First-principles data

Within HSE, N3S4O2F (P21/c, monoclinic) is found to have a calculated band gap of 2.96 eV.